Calculated properties

Tl2PdCl6 [#225] was studied in DFT-PBEsol, where its formation energy equals -0.78 eV per atom.
BiSr4Te2Br [#139] was studied in DFT-PBEsol, where its bulk modulus equals 31 GPa.
AlGaTi2 [#225] was studied in hybrid DFT (HSE06), where its density of states within about 0.2 eV of the Fermi level equals 0.671 states/eV per atom and its mean Fermi velocity equals 4.476 10⁵ m/s.
Ca5Cd [P4/mmm] was studied in DFT (r2SCAN), where its density of states within about 0.4 eV of the Fermi level equals 0.925 states/eV per atom and its highest zone-centre vibration of the computed cell equals 171.2 cm⁻¹.